{"formula": "HfO2", "sg": "Pnma", "xc": "revTPSS", "remark": "doubtful", "orientationally averaged effective hole mass (harmonic average) [mₑ]": 3.370}
{"formula": "ordered Ga0.5Al2.5P2N", "sg": "Cm, no. 8", "xc": "PET-OMAD-S+D3(BJ) (machine-learned potential)", "Debye temperature from elastic wave velocities [K]": 541.7}
{"formula": "ordered W0.5Mo0.5O3", "case": "ultrathin sheet", "xc": "LDA", "theoretical minimum vertical band gap [eV]": 2.259}
{"formula": "CaAgTeBr", "sg": "R-3m", "case": "on the lattice of CaAgTeI", "xc": "r2SCAN+D3(BJ)", "average electron effective mass [mₑ]": 0.32}
{"formula": "Pr2CoCrO6", "sg": "R-3", "xc": "PBEsol", "formation energy from the elements [eV per atom]": -2.51}
{"formula": "SrAs2O6", "sg": "P-31m, no. 162", "case": "P = 7.5 GPa", "xc": "PBEsol", "orientationally averaged effective hole mass (harmonic average) [mₑ]": 2.869}
{"formula": "ordered TiW0.5Mo0.5C2", "sg": "C2/m, no. 12", "xc": "PET-OMat-S (machine-learned potential)", "formation energy from the elements [eV per atom]": -0.47}
{"formula": "lithium manganese oxide Li14Mn2O9", "sg": "P-3, no. 147", "case": "+3% isotropic strain within the (0001) plane", "xc": "AM05", "net magnetic moment μ [Bohr magnetons per atom]": 0.40}
{"formula": "intermetallic AgPd2Zn", "sg": "Fm-3m, no. 225", "case": "initial structure: I4/mmm", "xc": "r2SCAN+SOC", "volume [Å^3/atom]": 15.0}
{"formula": "Sn3As4", "sg": "P-43m", "case": "at 3 GPa", "xc": "PBEsol", "softest optical mode frequency at q = 0 (negative if unstable) [cm⁻¹]": 49.70}
{"formula": "In4GaAs3Sb2", "sg": "Imm2", "xc": "OFR2", "average DOS within approximately ±0.2 eV of the Fermi level [states/eV per atom]": 0.551}
{"formula": "Li6PO5Br", "sg": "F-43m", "xc": "SG4", "polycrystalline Poisson's ratio ν (Hill average)": 0.267, "longitudinal wave speed cL in a polycrystal [km s⁻¹]": 6.254, "transverse acoustic velocity vT in polycrystalline form [km s⁻¹]": 3.527, "Debye temperature from elastic wave velocities [K]": 526.5}